Calculated properties

Q: What does PET-MAD (a learned potential) give for O migration along the O–Si⁴⁺–O path in amorphous SiO₂ containing an oxygen vacancy (around site 63, Si–O–Si angles 127° and 147°)?
A: The final-state energy relative to the initial state of the hop is -1.03 eV and the migration barrier Em is 0.993 eV.

Task: estimate the HSE06 (VASP, on relaxed structures) result for B hopping along Si⁰-Si²⁺-O at a Si(110)/SiO2 interface, model E (entry 21: Si-Si 2.37 Å, Si-O-Si 134°) with charge +1.
Answer: final-state energy relative to the initial state of the hop 0.729 eV and migration barrier Em 2.18 eV